NbRbS2 (No. 194); r2SCAN+rVV10; calculated Eg: 0.97 eV
MoO12Sc6 (No. 148); perturbation theory (r2SCAN); ε_inf specified in the AMSET settings: 5.1
Rh8Si3Zn (No. 6); DFT (r2SCAN); net magnetization: 0.00 μB per atom
pyrochlore O7V2Y2; DFT (r2SCAN); maximum local moment m_max: 0.83 μ_B; magnetisation μ0M: 0.19 T; magnitude of the spin polarization at the Fermi level: 100 %; min(E_non-FM) − EFM: 9 meV per magnetic atom